Formula, Symmetry, Theory, Result
TaV2W3, #123, DFT-r2SCAN, E_form -0.06 eV atom⁻¹
YMnAl11, C2/m, DFT-r2SCAN, shear elastic modulus 46.5 GPa; modulus of elasticity in tension 118 GPa; Poisson's ratio (μ) 0.27; calculated density 3.38 g/cm3; bulk modulus B 86.5 GPa; elastic anisotropy (universal index) 0.16